Computed values

Task: estimate the optB88-vdW//rev-vdW-DF2 result for the reaction N2* → 2 N* on Si-terminated CoSi2(111) precovered with 16.1 Si per nm² (1.12 nm² cell) (remark: the same calculation in rev-vdW-DF2 missed its lab check on clean surfaces' barriers; the surface itself rearranges).
Answer: transition-state energy relative to the adsorbed reactant 1.54 eV, apparent activation energy relative to the gas-phase reactant 1.43 eV and transition-state energy relative to that on the clean surface, both referenced to the gas phase -0.57 eV

Task: estimate the RPBE//rev-vdW-DF2 result for the reaction RuO(dmpd)* → RuO* + dmpd* on Ru(0001) (dmpd: 2,4-dimethylpentadienyl) (remark: the barrier may be far too high, as the path may not begin at the reactant's lowest pose; an earlier saddle may be higher).
Answer: transition-state energy relative to the adsorbed reactant 1.16 eV

Task: estimate the r2SCAN+rVV10//rev-vdW-DF2 result for the elementary step MoHCl$_{4}$* + * → MoCl$_{4}$* + H* on Mo(110) (remark: the same calculation in rev-vdW-DF2 missed its lab check; the saddle is mainly another motion than the bond's breaking).
Answer: transition-state energy relative to the adsorbed reactant 0.50 eV

Q: What does r2SCAN+rVV10//rev-vdW-DF2 give for the reaction Rh(acac)(cod)* → Rh(CH3C(O)CHC(CH2)O)(cod)* + H* on Rh(111) precovered with 3.8 NH per nm² (1.57 nm² cell, acac: acetylacetonate, cod: 1,5-cyclooctadiene) (remark: the same calculation in rev-vdW-DF2 missed its lab check on clean surfaces' barriers; the barrier may be too high, as the path starts above the reactants' lowest state; the slab's lower magnetic state isn't used)?
A: The transition-state energy relative to the adsorbed reactant is 0.67 eV and the transition-state energy relative to that on the clean surface, both referenced to the gas phase is 1.07 eV.

Task: estimate the optB88-vdW//rev-vdW-DF2 result for surface decomposition of SiHF$_{3}$* to SiHF$_{2}$* + F* on the Si termination of Mo$_{3}$Si(110) (remark: the same calculation in rev-vdW-DF2 missed its lab check).
Answer: transition-state energy relative to the adsorbed reactant 0.73 eV and apparent activation energy relative to the gas-phase reactant 0.00 eV

Q: What does rev-vdW-DF2 give for SiH$_{2}$N(CH$_{3}$)$_{2}$* → SiHN(CH$_{3}$)$_{2}$* + H* on the Si-terminated (10$\bar{1}$1) surface of hexagonal MoSi$_{2}$ (remark: this method missed its lab check; the surface itself rearranges)?
A: The transition-state energy relative to the adsorbed reactant is 0.04 eV.

Q: What does optB88-vdW//rev-vdW-DF2 give for the reaction Ir(acac)(CO)2* → Ir(acac)(CO)* + CO* on Ir(111) precovered with 6.2 CH3 per nm² (1.61 nm² cell, acac: acetylacetonate) (remark: the same calculation in rev-vdW-DF2 missed its lab check on clean surfaces' barriers)?
A: The transition-state energy relative to the adsorbed reactant is 0.38 eV, the apparent activation energy relative to the gas-phase reactant is -1.30 eV and the transition-state energy relative to that on the clean surface, both referenced to the gas phase is 1.25 eV.

Task: estimate the RPBE//rev-vdW-DF2 result for the elementary step CH$_{3}$C(O)O* + * → CH$_{3}$CO* + O* on Cu(111).
Answer: transition-state energy relative to the adsorbed reactant 2.15 eV

Q: What does r2SCAN+rVV10//rev-vdW-DF2 give for SiClF$_{3}$(ads) → SiClF$_{2}$(ads) + F(ads) on Si-terminated tetragonal WSi$_{2}$(112) (remark: the same calculation in rev-vdW-DF2 missed its lab check)?
A: The transition-state energy relative to the adsorbed reactant is 0.85 eV and the apparent activation energy relative to the gas-phase reactant is 0.54 eV.

Q: What does optB88-vdW//rev-vdW-DF2 give for Al–CH$_{3}$ bond cleavage in Al(Me-amd)(CH$_{3}$)* to give Al(Me-amd)* and CH$_{3}$* on the Al/Sc-terminated (111) surface of Al$_{3}$Sc (Me-amd: N,N'-dimethylacetamidinate) (remark: the same calculation in rev-vdW-DF2 missed its lab check)?
A: The transition-state energy relative to the adsorbed reactant is 1.12 eV.

Q: What does r2SCAN+rVV10//rev-vdW-DF2 give for the elementary step WHCl$_{4}$* + * → WCl$_{4}$* + H* on W(110) (remark: the same calculation in rev-vdW-DF2 missed its lab check)?
A: The transition-state energy relative to the adsorbed reactant is 0.39 eV.

Task: estimate the RPBE//rev-vdW-DF2 result for the reaction Al(Me-amd)(CH3)2* → Al(Me-amd)(CH3)* + CH3* on Al/Co-terminated CoAl(110) (Me-amd: N,N'-dimethylacetamidinate) (remark: a bond is so stretched that an adsorbate may be little more than its pieces).
Answer: transition-state energy relative to the adsorbed reactant 0.23 eV

Q: What does r2SCAN+rVV10//rev-vdW-DF2 give for AlH$_{2}$I* → AlH$_{2}$* + I* on Al/Ni-terminated NiAl(110) (remark: the same calculation in rev-vdW-DF2 missed its lab check)?
A: The transition-state energy relative to the adsorbed reactant is 0.08 eV and the apparent activation energy relative to the gas-phase reactant is -2.40 eV.

Q: What does r2SCAN+rVV10//rev-vdW-DF2 give for Ti(NH$_{3}$)Br$_{4}$(ad) → Ti(HBr)(NH$_{2}$)Br$_{3}$(ad) on TiN(100) (N/Ti-terminated) (remark: the same calculation in rev-vdW-DF2 missed its lab check; further bonds break past the saddle)?
A: The transition-state energy relative to the adsorbed reactant is 1.61 eV.

Task: estimate the optB88-vdW//rev-vdW-DF2 result for the reaction SiCl2N(CH3)2* → SiClN(CH3)2* + Cl* on Si-terminated C49-TiSi2(021) (axes a < c < b) (remark: the same calculation in rev-vdW-DF2 missed its lab check; the barrier may be too low, as DFT didn't follow the whole path).
Answer: transition-state energy relative to the adsorbed reactant 0.16 eV

Q: What does RPBE//rev-vdW-DF2 give for the reaction Hdmap* → dmap* + H* on Si-terminated NiSi2(111) (Hdmap: 1-dimethylamino-2-propanol, dmap: 1-dimethylamino-2-propoxide)?
A: The transition-state energy relative to the adsorbed reactant is 0.80 eV and the apparent activation energy relative to the gas-phase reactant is 0.88 eV.